Calculated properties

amorphous Sb40Ge28Te17S15 by r2SCAN with HSE06's shift (remark: a learned potential made the glass) → n at 1550 nm 4.928